Simulation summary

Task: estimate the r2SCAN+rVV10 result for a film of trigonal Sb$_2$Te(0001) on polar orthorhombic ZrO$_2$(100) (remark: this method failed a lab check: work of separation).
Answer: work of separation 0.40 J/m²

Q: What does r2SCAN+rVV10 give for a film of monoclinic TaAs$_2$(20$\bar{1}$) on tetragonal WSi$_2$(001)?
A: The work of separation is 2.31 J/m², the shortest distance across is 2.37 Å and the contact potential is 0.54 eV.

Q: What does r2SCAN with HSE06 band edges give for YGe/6H-SiC(0001) (remark: this method failed its lab check)?
A: The electron barrier is 0.98 eV and the hole barrier is 1.93 eV.

Task: estimate the HSE06+SOC result for the interface of AlGaN (25% Al) with InAlN (12.5% In), (0001) orientation, at the in-plane lattice constant of GaN.
Answer: electron barrier from the first layer into the second 0.358 eV, computed first layer's gap 3.683 eV and computed second layer's gap 4.338 eV

Q: What does HSE give for the cubic ZnSe(110)/tetragonal AlInP$_2$(112) [zincblende (110)] interface, fit 2 (remark: not checked against measurements)?
A: The valence offset (film less substrate) is -0.33 eV and the conduction offset (film less substrate) is -0.17 eV.

Task: estimate the r2SCAN+rVV10 result for a film of rhombohedral ZnSnF$_6$(01$\bar{1}$2) on cubic K$_2$Pt(110).
Answer: work of separation 0.46 J/m², shortest distance across 2.51 Å and interface dipole 2.21 eV

Q: What does r2SCAN+rVV10 give for a film of TiN(001) on HfSiO$_4$(100) (remark: this method failed a lab check: a work of adhesion's change between two substrates)?
A: The work of separation is 0.72 J/m², the work of adhesion (at most twice the metal's surface energy) is 0.72 J/m² and the contact angle is 126 degrees.

Task: estimate the r2SCAN with HSE06 band edges result for ErZn$_{12}$/AlN(000$\bar{1}$) (remark: this method failed its lab check; 4f levels left out).
Answer: electron barrier 3.01 eV and hole barrier 2.60 eV

Task: estimate the r2SCAN+rVV10 result for Fm-3m ThSe(100) on R-3m Bi(01-12).
Answer: work of separation 0.87 J/m², shortest distance across 3.26 Å and contact potential -1.26 eV

Q: What does r2SCAN+rVV10 give for a film of bct In(001) on triclinic HfZrO$_4$(001) [baddeleyite (001)] (remark: this method failed a lab check: work of separation)?
A: The work of separation is 0.59 J/m².

Task: estimate the r2SCAN+rVV10 result for a film of Ni(111) on ZnGa$_2$O$_4$(001) (remark: this method failed a lab check: a work of adhesion's change between two substrates).
Answer: work of separation 1.50 J/m², work of adhesion (at most twice the metal's surface energy) 1.50 J/m² and contact angle 113 degrees

Q: What does r2SCAN+rVV10 with HSE06 band edges give for the SiC(111)B (F$\bar{4}$3m)/tetragonal MgSiAs$_2$(100) interface?
A: The valence offset (film less substrate) is -0.69 eV and the conduction offset (film less substrate) is -0.22 eV.

Task: estimate the r2SCAN+rVV10 with HSE06 band edges result for I222 Ag2BaSnS4(001) on I-42m Zr3GeO8(001).
Answer: valence offset (film less substrate) 3.38 eV and conduction offset (film less substrate) -1.02 eV

Task: estimate the r2SCAN+rVV10 with HSE06 band edges result for Pm-3m VRh3(100) on Pnnm FeAs2(101) (remark: this method failed a lab check: a barrier's change between two metals on one substrate).
Answer: electron barrier 0.60 eV and hole barrier 0.72 eV

Q: What does r2SCAN+rVV10 give for Pt(001) on Pt2Si(101) (ThH2 structure)?
A: The work of separation is 3.38 J/m², the work of adhesion (at most twice the metal's surface energy) is 3.38 J/m², the contact angle is 69 degrees and the spacing is 1.62 Å.

Q: What does r2SCAN+rVV10 give for a film of CuAu-type NbIr(101) on hexagonal Hf$_3$Al$_3$C$_5$(0001)?
A: The work of separation is 3.85 J/m², the shortest distance across is 2.41 Å and the contact potential is 1.16 eV.